* ScSi2NbO8 (I-4m2): MACE-MPA-0 (machine-learned potential) elastic stiffness constant C$_{44}$ 78.53 GPa, Poisson's ratio (Hill) 0.310, longitudinal sound speed in the polycrystalline material 8.743 km s⁻¹, transverse sound velocity v$_t$ of the polycrystalline aggregate 4.587 km s⁻¹, Debye temperature (elastic) 690.2 K
* Ge$_3$Sn (P-6m2): GFN1-xTB (tight binding) elastic stiffness constant C$_{44}$ 24.58 GPa
* NiBi2PbO6 (R3): MACE-MPA-0 (machine-learned potential) elastic stiffness constant C$_{44}$ 43.60 GPa, Poisson's ratio (Hill) 0.321, longitudinal sound speed in the polycrystalline material 4.023 km s⁻¹, transverse sound velocity v$_t$ of the polycrystalline aggregate 2.064 km s⁻¹, Debye temperature (elastic) 284.0 K
* rhombohedral Sb (R-3m): GGA-PBEsol elastic stiffness constant C$_{44}$ 41.74 GPa; vs expt.: C44 39.3 GPa (single crystal, 295 K)